Simulation summary

Task: estimate the harmonic transition-state theory on rev-vdW-DF2 result for the reaction HCN* → CH* + N* on Si-terminated TaSi2(10-12) (remark: this method missed its lab check on barriers; the surface itself rearranges).
Answer: log10 of the site-normalized backward rate constant in s⁻¹ at unit coverages, 300 °C -3.0

Q: What does HSE06 at r2SCAN's lattice give for interstitial O in diamond cubic Si (Fd-3m) (charge 0, C2 symmetry, local vibrational mode: the highest of 2, an asymmetric Si-O-Si stretch)?
A: The vibrational wavenumber in the harmonic approximation using a cell with 64 sites and a single k point is 1148 cm^-1.

Q: What does rev-vdW-DF2 on r2SCAN+rVV10 geometries give for individual Ru atom on a free-standing 1H-MoS₂ monolayer in which O occupies one S site of the upper S plane (remark: not checked against measurements; assumes that the spin changes freely)?
A: The through-sheet diffusion barrier from above, starting at the landing site is 2.56 eV and the through-sheet diffusion barrier from below, starting at the landing site is 2.95 eV.

Task: estimate the r2SCAN molecular dynamics result for a primary O recoil in hafnium oxide (monoclinic baddeleyite, a < b < c, β = 99°, PKA coordinated by 4 Hf, 192-atom supercell at 0 K, recoil direction about 3° from [001] and 50° from the direction to a bonded neighbor, impact parameter 0.2 Å to the O atom 2.6 Å ahead, single trajectory at a PKA energy of 20.6 eV) (remark: may be off, as a trajectory didn't conserve energy well).
Answer: potential energy increase ΔU with respect to the ideal lattice after 2.88 fs 1.55 eV, potential energy increase ΔU with respect to the ideal lattice after 3.62 fs 2.44 eV, potential energy increase ΔU with respect to the ideal lattice after 5.98 fs 6.24 eV, potential energy increase ΔU with respect to the ideal lattice after 8.74 fs 10.32 eV, potential energy increase ΔU with respect to the ideal lattice after 12.18 fs 11.64 eV and potential energy increase ΔU with respect to the ideal lattice after 19.37 fs 11.67 eV

Q: What does DD-RSH-CAM give for Ba_Si in beta-silicon nitride (remark: a charge may not be stable)?
A: The zero-phonon line for electron capture in charge state -1 is 3.86 eV, the dFC (electron capture, initial charge state -1) is 1.00 eV, the average phonon energy ⟨ħω⟩ for electron trapping at a defect of charge -1 is 100 meV, the lower bound on the Huang–Rhys factor S for electron capture in charge state -1 is 10.0, the classical barrier for electron capture by multiphonon emission at a center of charge -1 is 2.04 eV and the Eem (radiative e⁻ capture, initial charge -1) is 2.86 eV.

Q: What does transition-state theory on r2SCAN+rVV10 give for the reaction HfCpCl3 → Hf(C5H5)Cl2* + Cl* (HfCpCl3 = trichloro(cyclopentadienyl)hafnium) at a full inhibitor layer of (dimethylamino)trimethylsilane (bound by SiMe3(NMe2) → SiC5H14N* + ½ H2; 1.9 per nm²) on bare Ru(0001) surface (1.57 nm² periodic slab, gas held at 10 Pa) (remark: not checked against measurements; from a constrained structure, not a true saddle; the inhibitors move aside, over an unknown barrier; the top may be a constrained point on the way into the layer; with estimated vibrations)?
A: The Arrhenius activation energy for reaction from the adsorbed state (250 °C) is 0.45 eV, the base-10 logarithm of the Arrhenius A factor for reaction from the adsorbed precursor state in s⁻¹ at 250 °C is 12.1, the log10 of the surface reaction rate constant relative to the adsorbed state, k in s⁻¹, T = 250 °C is 7.7, the decadic logarithm of the reverse reaction rate constant, k in s⁻¹, at 250 °C is 0.1 and the log10 of the forward turnover frequency in s⁻¹ at 250 °C, neglecting the reverse reaction is -2.2.

Task: estimate the PBE0-D3(BJ) result for gaseous WCl3.
Answer: magnitude of the electric dipole moment, μ 0.00 D, highest occupied molecular orbital (HOMO) level -6.62 eV, calculated energy gap between the HOMO and LUMO 3.74 eV, zero-point energy (ZPE) 9.0 kJ/mol and standard molar entropy S°_m(298 K) 349 J/(mol K)

Task: estimate the r2SCAN-D4/SMD//B3LYP-D4 result for Si–N bond cleavage in Si(NHSiH₃)₂F-NHSiH₃ (silicon nitride cluster model) via acid hydrolysis with aqueous H₃O⁺ (associative pathway, 3 additional explicit waters, etchant concentration 1 mol/L) (remark: this method missed its lab check).
Answer: Gibbs free energy of association of the separated reactants into the reactant complex at 25 °C 31.0 kJ/mol, Gibbs free energy of the first transition state (Si-O bond formation) relative to the separated reactants at 25 °C 48.4 kJ/mol, ΔG for forming the first intermediate, an adduct, from the separate reactants at 25 °C 24.4 kJ/mol, Gibbs free energy of the second transition state (H transfer) relative to the separated reactants at 25 °C 31.6 kJ/mol, ΔG of the second intermediate vs. separated reactants (adduct, 25 °C) 20.0 kJ/mol and free energy of the third activated complex (H transfer) relative to the sum of the individual reactant free energies at 25 °C 26.5 kJ/mol

Q: What does rev-vdW-DF2 give for the reaction Mo(N(CH3)2)2* → Mo(N(CH3)2)* + N(CH3)2* on Mo(321) (remark: this method missed its lab check)?
A: The forward activation barrier from the adsorbed reactant is 0.38 eV.

Q: What does r2SCAN+rVV10 give for a single Al adatom on free-standing pristine monolayer h-BN under 2% biaxial tensile strain (remark: this method missed its lab check)?
A: The E_sheet + E_free atom − E_sheet+atom at the most stable site is 0.33 eV, the energy at the penetration transition state, referenced to the free atom is 5.23 eV, the E_f at the lowest-energy site (μ_Al = bulk Al) is 3.41 eV and the relative energy of the pass-through transition state (zero: Al atom in its bulk) is 8.97 eV.

Q: What does DD-PBE0 on HSE06 geometries give for a vacancy of O next to a vacancy of O in HfSiO4 (I41/amd) (charge -1, spin 1/2, about C1 symmetry, nucleus: O with 1 Si at 1.62 Å and 2 Hf at 2.23 to 2.27 Å, 2.27 Å from the atom with the most spin) (remark: this charge is never the stable one)?
A: The ¹⁷O hyperfine coupling (Axx + Ayy + Azz)/3 is -20.0 MHz, the ¹⁷O dipolar hyperfine coupling T (A∥ = a_iso + 2T) is -1.62 MHz, the ¹⁷O quadrupole coupling constant is 2.97 MHz and the spin-up minus spin-down electron count in the atom's Voronoi cell is 0.025 electrons.

Q: What does GGA-PBEsol give for aluminum as a solute on the (111) face of cubic copper (No. 225) ((332) vicinal, no reconstruction, step B (close-packed, triangular microfacet), 11.7 Å terraces, Al_ad on the terrace (fcc hollow), 1 Al/7.6 Å of step) (remark: not checked against measurements; on a coarse k-mesh)?
A: The site energy referenced to the most favourable on-terrace adatom site is 0.01 eV.